DFT results

Formula; System; Theory; Remark; Energy change on adsorption of the intact molecule (negative if bound) [eV]
clean copper (111) surface; "HfCl4 adsorbed on a full inhibitor layer of trichloro(propyl)silane (bound by Si(nPr)Cl3 → SiC3H7Cl2* + Cl*; 2.0 per nm²), 1.48 nm² supercell"; r²SCAN+rVV10; "not checked against measurements; the adsorbed precursor has a lower state, perhaps behind a barrier"; -0.45
a-SiO2 with an OH site density of 4.1 sites/nm²; "bis(cyclopentadienyl)dimethylhafnium adsorbed on a full inhibitor layer of (dimethylamino)trimethylsilane (bound by SiMe3(NMe2) + H* → SiC3H9* + C2H7N; 2.8 per nm²), less one molecule per cell,, 1.45 nm² supercell"; optB88-vdW//r²SCAN+rVV10; "not checked against measurements; one patch of a glass that a learned potential made; the slab has a lower form"; -1.03
clean tungsten (110) surface; "trimethylaluminium adsorbed on a full inhibitor layer of bis(dimethylamino)dimethylsilane (bound by SiMe2(NMe2)2 → SiC4H12N* + C2H6N*; 1.3 per nm²), 1.48 nm² supercell"; optB88-vdW//r²SCAN+rVV10; not checked against measurements; -0.59
clean ruthenium (0001) surface; "RuO4 adsorbed on a full inhibitor layer of methanethiol (bound by MeSH → CH3S* + ½ H2; 6.3 per nm²), less one molecule per cell,, 1.57 nm² supercell"; r²SCAN+rVV10; "not checked against measurements; the inhibitors move aside, over an unknown barrier"; -3.51
bare TiN(100) surface; dicarbonyl(methylcyclopentadienyl)(nitrosyl)molybdenum adsorbed, 1.16 nm² supercell; RPBE//r²SCAN+rVV10; not checked against measurements; -0.40
clean molybdenum (110) surface; "Mo(CO)6 adsorbed on a full inhibitor layer of aniline (bound by aniline → C6H6N* + ½ H2; 2.6 per nm²), 1.54 nm² supercell"; optB88-vdW//r²SCAN+rVV10; not checked against measurements; -0.60
amorphous Al2O3 with 7.2 OH per nm²; "H2 adsorbed on a full inhibitor layer of aniline (bound by aniline + OH* → C6H6N* + H2O; 4.5 per nm²), 1.11 nm² cell"; optB88-vdW//r²SCAN+rVV10; "r2SCAN+rVV10 missed its lab check on layers' densities and losses; one patch of a glass that a learned potential made; the slab has a lower form"; -0.10
amorphous HfO2 with 6.7 OH per nm²; "bis(ethylcyclopentadienyl)ruthenium adsorbed on a full inhibitor layer of acetylacetone (enol) (bound by Hacac + OH* → C5H7O2* + H2O; 3.3 per nm²), less one molecule per cell,, 1.19 nm² cell"; HSE06-D3(BJ)//r²SCAN+rVV10; "not checked against measurements; crowded by its periodic images; one patch of a glass that a learned potential made"; -0.88
β-Si3N4(0001) with 6.0 OH and 6.0 NH per nm²; HfI4 adsorbed, 1.50 nm² cell; optB88-vdW//r²SCAN+rVV10; "not checked against measurements; includes a surface proton's move; the slab has a lower form"; -1.58
hydroxylated m-ZrO2(-111) surface (4.5 bridging OH/nm²); bis(cyclopentadienyl)dihydridomolybdenum adsorbed, 1.33 nm² supercell; optB88-vdW//r²SCAN+rVV10; "not checked against measurements; includes a rearrangement of the surface"; -1.06
amorphous TiO2 with 4.1 OH per nm²; "MoO2Cl2 adsorbed on a full inhibitor layer of butylphosphonic acid (bound by BuPO3H2 + OH* → PC4H10O3* + H2O; 3.4 per nm²), 1.46 nm² cell"; HSE06-D3(BJ)//r²SCAN+rVV10; "not checked against measurements; one patch of a glass that a learned potential made"; -0.75